Compound, Space group, Functional, Atomic volume [Å^3/atom]
iron nickel platinum nitride Fe6NiPtN2, #225, PBEsol, 10.7
BiKSSe, #160, r2SCAN, 28.9
Ga3InCu8Ti2Sc2, #139, PET-OMat-S (machine-learned potential), 15.3
WRh8 intermetallic, #139, r2SCAN+D3(BJ), 13.7
AuCu2Zn intermetallic, #25, r2SCAN+SOC, 13.5
Ga2SeTe2, Cc, PBEsol, 29.0
Co3Ni2Ag3 intermetallic, #65, PET-OMat-S (machine-learned potential), 13.4
magnesium mercury zinc telluride Mg2HgZn2Te5, #44, HSE06, 32.1
magnesium lead selenide MgPbSe2, #160, HSE06, 24.9
titanium cobalt germanide TiCoGe, #62, PET-OMat-S (machine-learned potential), 13.9
SrYPd2 intermetallic, #6, PET-MAD-S 1.6 (machine-learned potential), 24.5
NiNbO4, C2/m, r2SCAN, 11.9
cesium potassium cadmium phosphide CsKCd2P2, #12, PET-OMat-S (machine-learned potential), 31.3
strontium chromium molybdenum oxide Sr4CrMoO8, #65, r2SCAN, 13.6
ScSeCl, #59, rev-vdW-DF2, 24.6
KSn2S4, Cm, PET-MAD-S 1.6 (machine-learned potential), 29.5
indium bismuth selenide InBiSe2, #166, PET-OMat-S (machine-learned potential), 29.5
Ca3Zn11 intermetallic, #71, PBEsol, 17.6
Cu6Al, R-3m, PBEsol, 11.8
RuCoAl2 intermetallic, #65, HSE06, 12.2
TaMo5 intermetallic, #164, r2SCAN, 16.0
hafnium cobalt silicide HfCoSi3, #65, r2SCAN+rVV10, 14.5
Al8GaInN4P6, #8, PBEsol, 16.7
AgHgSCl, Pmma, PBEsol, 24.9